- adatom of H on free-standing monolayer WS2 (2H) under 4% biaxial tension: r²SCAN+rVV10 (remark: depends on the cell's size; the same atoms are lower as another defect; not checked against measurements) binding energy of the free neutral atom to the sheet (positive if bound) 0.76 eV
- interstitial hydrogen within the layer of free-standing single-layer 2H-MoTe2: rev-vdW-DF2 (remark: not checked against measurements) binding energy of the free neutral atom to the sheet (positive if bound) 1.66 eV